Computed values

amorphous InGaZnO4 (cooled at 270 K/ps), O atom (bonded to 2 In, 1 Ga and 1 Zn; 2.46 Å from the defect) at an O vacancy holding one H (charge -1; as H on metal; the missing O was bonded to 2 In and 2 Zn; nearest metals Zn at 1.7 Å, Zn at 1.9 Å, In at 2.7 Å, In at 2.7 Å and Ga at 3.2 Å) by r²SCAN (remark: such values missed their lab check; a learned potential made the glass; metals trap two of the electrons, and in HSE06 such forms are almost never as stable as charge +1; includes a lasting rearrangement of the glass) -> C_Q (e²qQ/h) of ¹⁷O 2.69 MHz, asymmetry parameter η of the electric field gradient tensor 0.29
amorphous form of Ga2O3, O atom (bonded to 3 Ga; 3.28 Å from the defect) at interstitial H (charge -1; as a hydroxyl; nearest metals Ga at 2.4 Å, Ga at 2.6 Å, Ga at 2.7 Å, Ga at 2.8 Å and Ga at 2.9 Å) by r²SCAN (remark: such values missed their lab check; a learned potential made the glass; metals trap two of the electrons, and in HSE06 such forms are almost never as stable as charge +1; includes a lasting rearrangement of the glass) -> C_Q (e²qQ/h) of ¹⁷O 4.38 MHz, asymmetry parameter η of the electric field gradient tensor 0.55
a-In-Zn-O (cation ratio In:Zn = 1:5), O atom (bonded to 1 In and 3 Zn; 3.12 Å from the defect) at an O vacancy holding one H (charge +1; as H on metal; the missing O was bonded to 4 Zn; nearest metals Zn at 1.8 Å, Zn at 1.8 Å, Zn at 2.4 Å, Zn at 2.9 Å and Zn at 3.1 Å) by LAK on r2SCAN geometries (remark: such values missed their lab check; a learned potential made the glass) -> C_Q (e²qQ/h) of ¹⁷O 1.21 MHz
amorphous In-Ga oxide (In:Ga = 1:1), O atom (bonded to 2 In and 1 Ga at 1.83 to 2.16 Å), defect-free, quenched sample 2 by r²SCAN (remark: such values missed their lab check; a learned potential made the glass) -> C_Q (e²qQ/h) of ¹⁷O -2.65 MHz, asymmetry parameter η of the electric field gradient tensor 0.71
amorphous In-Ga-Zn-O (In:Ga:Zn = 10:1:1), O atom (bonded to 3 In; 2.47 Å from the defect) at interstitial H (charge +1; as a hydroxyl; nearest metals In at 2.5 Å, In at 2.6 Å, In at 2.6 Å, In at 2.9 Å and In at 3.1 Å) by HSE06 on r2SCAN geometries (remark: such values missed their lab check; a learned potential made the glass) -> C_Q (e²qQ/h) of ¹⁷O 5.42 MHz
a-In-Zn-O (cation ratio In:Zn = 2:1), O atom (bonded to 4 In at 2.13 to 2.27 Å), melt-quench model no. 1, without defects by r2SCAN with semicore states (remark: such values missed their lab check; a learned potential made the glass; the sign means little, as η is near 1) -> C_Q (e²qQ/h) of ¹⁷O -3.47 MHz
a-In-Zn-O (cation ratio In:Zn = 1:1), O atom (bonded to 3 In and 1 Zn at 1.90 to 2.21 Å), melt-quench model no. 4, without defects by LAK on r2SCAN geometries (remark: such values missed their lab check; a learned potential made the glass) -> C_Q (e²qQ/h) of ¹⁷O -1.55 MHz
amorphous In-Ga-Zn-O (In:Ga:Zn = 2:1:1), O atom (bonded to 1 In and 2 Ga; 3.49 Å from the defect) at an O vacancy (charge 0; the missing O was bonded to 1 In, 1 Ga and 1 Zn; nearest metals Ga at 1.5 Å, In at 1.9 Å, Zn at 2.5 Å, Ga at 3.4 Å and Zn at 3.5 Å) by LAK on r2SCAN geometries (remark: such values missed their lab check; a learned potential made the glass) -> C_Q (e²qQ/h) of ¹⁷O 4.72 MHz
amorphous In-Zn oxide (In:Zn = 1:2), O atom (bonded to 4 In; 3.14 Å from the defect) at an O vacancy holding one H (charge +1; as H on metal; the missing O was bonded to 3 In and 1 Zn; nearest metals Zn at 2.1 Å, In at 2.1 Å, In at 2.6 Å, In at 3.1 Å and In at 3.2 Å) by HSE06 on r2SCAN geometries (remark: such values missed their lab check; a learned potential made the glass) -> C_Q (e²qQ/h) of ¹⁷O 4.68 MHz
amorphous In-Zn oxide (In:Zn = 1:3), O atom (bonded to 2 In and 2 Zn; 3.05 Å from the defect) (the lower in coupling of 2 such) at an O vacancy holding one H (charge +1; as H on metal; the missing O was bonded to 1 In and 3 Zn; nearest metals Zn at 2.0 Å, Zn at 2.0 Å, In at 2.4 Å, Zn at 2.4 Å and Zn at 3.2 Å) by HSE06 on r2SCAN geometries (remark: such values missed their lab check; a learned potential made the glass) -> C_Q (e²qQ/h) of ¹⁷O -0.82 MHz
amorphous In-Ga-Zn-O (In:Ga:Zn = 1:3:2), O atom (bonded to 1 In, 1 Ga and 1 Zn at 1.82 to 2.16 Å), melt-quench model no. 3, without defects by r2SCAN with semicore states (remark: such values missed their lab check; a learned potential made the glass) -> C_Q (e²qQ/h) of ¹⁷O 4.86 MHz
amorphous In-Ga-Zn-O (In:Ga:Zn = 1:2:1), O atom (bonded to 1 In and 2 Ga; 2.92 Å from the defect) at an O vacancy (charge +2; the missing O was bonded to 1 In and 2 Ga; nearest metals Ga at 2.1 Å, In at 2.4 Å, Ga at 2.5 Å, Ga at 3.2 Å and Ga at 3.4 Å) by LAK on r2SCAN geometries (remark: such values missed their lab check; a learned potential made the glass) -> C_Q (e²qQ/h) of ¹⁷O 4.80 MHz
a-Ga-Zn-O (cation ratio Ga:Zn = 5:1), O atom (bonded to 3 Ga; 2.81 Å from the defect) at an O vacancy (charge 0; the missing O was bonded to 3 Ga; nearest metals Ga at 1.5 Å, Ga at 1.6 Å, Ga at 2.2 Å, Ga at 3.4 Å and Ga at 3.7 Å) by HSE06 on r2SCAN geometries (remark: such values missed their lab check; a learned potential made the glass) -> C_Q (e²qQ/h) of ¹⁷O 4.72 MHz
a-In-Ga-O (cation ratio In:Ga = 2:1), O atom (bonded to 3 In and 1 Ga at 2.13 to 2.23 Å), melt-quench model no. 2, without defects by r²SCAN (remark: such values missed their lab check; a learned potential made the glass) -> C_Q (e²qQ/h) of ¹⁷O 2.70 MHz, asymmetry parameter η of the electric field gradient tensor 0.08
amorphous In-Ga-Zn-O (In:Ga:Zn = 1:1:4), O atom (bonded to 1 Ga and 3 Zn; to 1 Ga and 2 Zn without the defect; 2.60 Å from the defect) at an O vacancy holding two H (charge 0; as two H on metals; the missing O was bonded to 2 Ga and 1 Zn; nearest metals Zn at 1.9 Å, Ga at 1.9 Å, Ga at 2.1 Å, Ga at 3.0 Å and Ga at 3.1 Å) by r²SCAN (remark: such values missed their lab check; a learned potential made the glass; includes a lasting rearrangement of the glass) -> C_Q (e²qQ/h) of ¹⁷O -3.81 MHz, asymmetry parameter η of the electric field gradient tensor 0.70
amorphous In-Ga-Zn-O (In:Ga:Zn = 1:1:2), O atom (bonded to 1 In and 3 Zn; 3.07 Å from the defect) at an O vacancy holding one H (charge +1; as H on metal; the missing O was bonded to 1 In and 3 Zn; nearest metals Zn at 1.8 Å, In at 2.1 Å, Zn at 2.3 Å, Zn at 2.5 Å and Zn at 3.6 Å) by LAK on r2SCAN geometries (remark: such values missed their lab check; a learned potential made the glass) -> C_Q (e²qQ/h) of ¹⁷O 1.69 MHz